First-principles data

Task: estimate the PBEsol result for In5P2As2Sb in Cm, No. 8 (+1.6% uniaxial strain along [100], other dimensions held).
Answer: minimum optical phonon frequency ω_min at the Γ point (imaginary modes negative) 39.59 cm^-1

Q: What does PBEsol give for the potassium platinum arsenide KPt2As2 in I4/mmm, No. 139?
A: The mean atomic volume is 22.1 Å³/atom.

Q: What does PBEsol give for the lanthanum scandium aluminum nitride LaSc2AlN4 in R3m, No. 160?
A: The minimum optical phonon frequency ω_min at the Γ point (imaginary modes negative) is 45.90 cm^-1.

Task: estimate the rev-vdW-DF2 result for the lanthanum copper antimonide LaCuSb in P-6m2, No. 187 (on the lattice of LaPtSb).
Answer: density of electronic states g(E) within roughly 0.2 eV on either side of the Fermi level 0.869 states/eV per atom and average electron speed at the Fermi level 2.996 10⁵ m/s